First-principles data

Within PBEsol+DMFT at 600 K with a fixed double counting, paramagnetic, Gd$_2$Ni$_8$P [Amm2] is found to have a DMFT-calculated electronic gap of the paramagnet of 0.0 eV, a DFT+DMFT mass enhancement factor of 1.54, a Sommerfeld constant per formula unit calculated within DMFT of 29.7 mJ/(mol K²), a largest DMFT instantaneous on-site magnetic moment (z component) of 1.03 μ_B and a maximum single-axis long-lived local moment of the paramagnetic phase from DMFT of 0.14 μ_B.
filled skutterudite LaFe$_4$Sb$_{12}$ was studied in DFT-r2SCAN, where its cell volume per atom equals 22.7 Å3/atom.
Within DFT-r2SCAN, a sodium hexafluorophosphate(320) slab [Fm$\bar{3}$m] is found to have a surface energy σ of 0.21 J/m2.
Within DFT-r2SCAN, orthorhombic holmium orthoferrite is found to have a shear modulus μ of 90 GPa and an elastic modulus (E) of 234 GPa.